## Mo₄Nb₄W₃ (110) (C2/m), thickness t = 8.9 Å
HSE results
density of states within about 0.2 eV of the Fermi energy: 0.582 states/eV per atom